Al2Cu in P-3m1, +3% biaxial strain in the (11-20) plane; DFT-LDA; theoretical band-gap energy 0.00 eV [experiment: unstrained Al2Cu (Al2Cu type, I4/mcm): band gap = 0 eV (a metal, no gap)]
HfZr2Ti2N5 in I4/mmm; GGA-PBE; theoretical band-gap energy 0.00 eV
HfSnSe4 in I-4; PBE0@PBE; theoretical band-gap energy 2.54 eV
Bi2Te2Se, sheet, +2% biaxial strain in its plane; GGA-PBE; theoretical band-gap energy 0.68 eV